| Crystal | Space group | System | Functional | Remark | Result |
|---|---|---|---|---|---|
| TiN | Fm-3m | in tension along [111], other stresses relaxed | DFT (PBEsol) | - | tensile Cauchy stress σ at a strain of 1% 4.42 GPa; tensile Cauchy stress σ at a strain of 2.5% 10.9 GPa; tensile Cauchy stress σ at a strain of 5% 21.4 GPa; tensile Cauchy stress σ at a strain of 7.5% 31.4 GPa; tensile Cauchy stress σ at a strain of 10% 41.2 GPa; tensile Cauchy stress σ at a strain of 12.5% 50.3 GPa |
| O2Si | P3121, no. 152 | trigonal α-quartz lattice, stretched along [2-1-13], other strains unconstrained | DFT (PBEsol) | the indices depend on the axes' setting, which may be turned 180° about c from the usual one | tensile Cauchy stress σ at a strain of 6.9% 5.54 GPa; tensile Cauchy stress σ at a strain of 7.2% 6.11 GPa; tensile Cauchy stress σ at a strain of 7.5% 6.64 GPa; tensile Cauchy stress σ at a strain of 8.1% 7.81 GPa; tensile Cauchy stress σ at a strain of 8.8% 8.94 GPa; tensile Cauchy stress σ at a strain of 10% 11.2 GPa |
| Ta | Im-3m, no. 229 | uniaxial deformation normal to the (111) planes, Poisson effect suppressed | RPBE | past the first instability in r2SCAN | tensile Cauchy stress σ at a strain of 27% 30.4 GPa; tensile Cauchy stress σ at a strain of 30% 31.4 GPa; tensile Cauchy stress σ at a strain of 33% 32.1 GPa; tensile Cauchy stress σ at a strain of 36% 32.6 GPa; tensile Cauchy stress σ at a strain of 39% 32.9 GPa; tensile Cauchy stress σ at a strain of 42% 33.0 GPa |
| NTa | P-6m2, no. 187 | WC-type phase, hydrostatically compressed to 8 GPa, then stretched along [2-1-10], other stresses kept at their preload values, stress and strain measured from the preloaded state | RPBE | - | tensile Cauchy stress σ at a strain of 27.5% 60.7 GPa |